Calculated properties

formula & symmetry & system & functional & electron affinity χ [eV] \\
\hline
SnGeSi(100) & Imm2, orthorhombic & 8.3 Å slab, dangling bonds saturated with H & PBE+D3 & 3.6 \\
lead selenide PbSe & - & (110)-oriented film, ~13 Å thick, outermost Pb replaced by Cd & HSE06@PBE & 4.7 \\